Calculated properties

formula & symmetry & functional & result \\
\hline
YMg$_{4}$Ga$_{2}$ & No. 136 & DFT (r2SCAN) & zz component of the Y electric-field-gradient tensor in its principal axis system 2.97 ×10²¹ V/m²; (V$_{xx}$ − V$_{yy}$)/V$_{zz}$ at the Y site 0.10; zz component of the Mg electric-field-gradient tensor in its principal axis system 0.65 ×10²¹ V/m²; (V$_{xx}$ − V$_{yy}$)/V$_{zz}$ at the Mg site 0.89; unsigned quadrupole coupling constant (QCC) of Mg 3.14 MHz; highest Mg NQR frequency 0.845 MHz \\
Sc$_{3}$ZrB$_{8}$ & No. 191 & DFT (r2SCAN) & zz component of the Zr electric-field-gradient tensor in its principal axis system 3.38 ×10²¹ V/m²; (V$_{xx}$ − V$_{yy}$)/V$_{zz}$ at the Zr site 0.00; unsigned quadrupole coupling constant (QCC) of Zr 14.4 MHz; highest Zr NQR frequency 4.31 MHz \\
AgSiF6 & P-1 & DFT (r2SCAN) & zz component of the Ag electric-field-gradient tensor in its principal axis system -24.1 ×10²¹ V/m²; (V$_{xx}$ − V$_{yy}$)/V$_{zz}$ at the Ag site 0.08; zz component of the Si electric-field-gradient tensor in its principal axis system -3.21 ×10²¹ V/m²; (V$_{xx}$ − V$_{yy}$)/V$_{zz}$ at the Si site 0.05 \\
C11b TaNi$_{2}$ & - & DFT (r2SCAN) & zz component of the Ta electric-field-gradient tensor in its principal axis system 3.95 ×10²¹ V/m²; (V$_{xx}$ − V$_{yy}$)/V$_{zz}$ at the Ta site 0.00; unsigned quadrupole coupling constant (QCC) of Ta 303 MHz; highest Ta NQR frequency 64.8 MHz; zz component of the Ni electric-field-gradient tensor in its principal axis system -2.30 ×10²¹ V/m²; (V$_{xx}$ − V$_{yy}$)/V$_{zz}$ at the Ni site 0.00 \\
V3FeAs4 & Pm & DFT (r2SCAN) & zz component of the Fe electric-field-gradient tensor in its principal axis system 5.65 ×10²¹ V/m²; (V$_{xx}$ − V$_{yy}$)/V$_{zz}$ at the Fe site 0.51 \\
Ca$_{4}$P$_{2}$Se & No. 227 & r2SCAN+rVV10 & zz component of the Ca electric-field-gradient tensor in its principal axis system -1.29 ×10²¹ V/m²; (V$_{xx}$ − V$_{yy}$)/V$_{zz}$ at the Ca site 0.00; unsigned quadrupole coupling constant (QCC) of Ca 1.27 MHz; highest Ca NQR frequency 0.272 MHz; zz component of the P electric-field-gradient tensor in its principal axis system -2.44 ×10²¹ V/m²; (V$_{xx}$ − V$_{yy}$)/V$_{zz}$ at the P site 0.00 \\
Cs$_{2}$UNp$_{2}$S$_{6}$ & No. 12 & r2SCAN+rVV10 & zz component of the Cs electric-field-gradient tensor in its principal axis system -12.4 ×10²¹ V/m²; (V$_{xx}$ − V$_{yy}$)/V$_{zz}$ at the Cs site 0.04; unsigned quadrupole coupling constant (QCC) of Cs 1.03 MHz; highest Cs NQR frequency 0.220 MHz \\
Zr$_{3}$CrMn$_{8}$ & No. 1 & DFT (r2SCAN) & zz component of the Cr electric-field-gradient tensor in its principal axis system 0.52 ×10²¹ V/m²; (V$_{xx}$ − V$_{yy}$)/V$_{zz}$ at the Cr site 0.61; unsigned quadrupole coupling constant (QCC) of Cr 1.87 MHz; highest Cr NQR frequency 0.992 MHz \\
C$_{7}$H$_{6}$BNO$_{2}$ & No. 14 & r2SCAN+rVV10 & zz component of the B electric-field-gradient tensor in its principal axis system 3.02 ×10²¹ V/m²; (V$_{xx}$ − V$_{yy}$)/V$_{zz}$ at the B site 0.36; unsigned quadrupole coupling constant (QCC) of B 2.97 MHz; highest B NQR frequency 1.51 MHz; zz component of the N electric-field-gradient tensor in its principal axis system -6.87 ×10²¹ V/m²; (V$_{xx}$ − V$_{yy}$)/V$_{zz}$ at the N site 0.24 \\
La$_{4}$Ag$_{3}$Sb$_{8}$ & No. 121 & r2SCAN+rVV10 & zz component of the La electric-field-gradient tensor in its principal axis system 3.79 ×10²¹ V/m²; (V$_{xx}$ − V$_{yy}$)/V$_{zz}$ at the La site 0.42; unsigned quadrupole coupling constant (QCC) of La 18.9 MHz; highest La NQR frequency 3.97 MHz \\
CoTiRuO$_{6}$ & No. 163 & r2SCAN+U & zz component of the O electric-field-gradient tensor in its principal axis system 4.55 ×10²¹ V/m²; (V$_{xx}$ − V$_{yy}$)/V$_{zz}$ at the O site 0.17; unsigned quadrupole coupling constant (QCC) of O 2.82 MHz; highest O NQR frequency 0.841 MHz \\
stannite Cu$_{2}$ZnGeTe$_{4}$ & - & r2SCAN+rVV10 & zz component of the Cu electric-field-gradient tensor in its principal axis system -0.92 ×10²¹ V/m²; (V$_{xx}$ − V$_{yy}$)/V$_{zz}$ at the Cu site 0.00; unsigned quadrupole coupling constant (QCC) of Cu 4.91 MHz; highest Cu NQR frequency 2.45 MHz; zz component of the Zn electric-field-gradient tensor in its principal axis system 0.62 ×10²¹ V/m²; (V$_{xx}$ − V$_{yy}$)/V$_{zz}$ at the Zn site 0.00 \\
Zr5SbAs2 & I4/mcm & DFT (r2SCAN) & zz component of the Sb electric-field-gradient tensor in its principal axis system 6.78 ×10²¹ V/m²; (V$_{xx}$ − V$_{yy}$)/V$_{zz}$ at the Sb site 0.00; unsigned quadrupole coupling constant (QCC) of Sb 89.0 MHz; highest Sb NQR frequency 26.7 MHz; zz component of the As electric-field-gradient tensor in its principal axis system 6.11 ×10²¹ V/m²; (V$_{xx}$ − V$_{yy}$)/V$_{zz}$ at the As site 0.52 \\
SrCd2Ge2 & I4/mmm & DFT (r2SCAN) & zz component of the Ge electric-field-gradient tensor in its principal axis system 7.35 ×10²¹ V/m²; (V$_{xx}$ − V$_{yy}$)/V$_{zz}$ at the Ge site 0.00; unsigned quadrupole coupling constant (QCC) of Ge 34.8 MHz; highest Ge NQR frequency 5.80 MHz \\
Na$_{2}$BaSnS$_{4}$ & No. 121 & r2SCAN+rVV10 & zz component of the Na electric-field-gradient tensor in its principal axis system 2.02 ×10²¹ V/m²; (V$_{xx}$ − V$_{yy}$)/V$_{zz}$ at the Na site 0.00; unsigned quadrupole coupling constant (QCC) of Na 5.07 MHz; highest Na NQR frequency 2.53 MHz; zz component of the Ba electric-field-gradient tensor in its principal axis system -4.96 ×10²¹ V/m²; (V$_{xx}$ − V$_{yy}$)/V$_{zz}$ at the Ba site 0.00 \\
Rb3TaS4 & Pnma & r2SCAN+rVV10 & zz component of the Ta electric-field-gradient tensor in its principal axis system -3.60 ×10²¹ V/m²; (V$_{xx}$ − V$_{yy}$)/V$_{zz}$ at the Ta site 0.59; unsigned quadrupole coupling constant (QCC) of Ta 276 MHz; highest Ta NQR frequency 57.0 MHz \\